DFT results

Crystal, Space group, Functional, Remark, Result
orthorhombic beryllium silicon nitride, Pna21, PBEsol, -, enthalpy of formation -1.30 eV per atom
Ti4Ir3, R-3, PBEsol, without LO-TO splitting, highest-frequency Γ mode without LO–TO splitting 294 1/cm